DFT results

At the r²SCAN+U level, orthorhombic Mo$_{7}$Ni$_{3}$O$_{20}$ [Cmmm] shows a volume of 11.0 A^3/atom.

According to r²SCAN+rVV10, monoclinic RuS$_{3}$Ti [P2$_{1}$/m] has a calculated energy gap of 0.21 eV.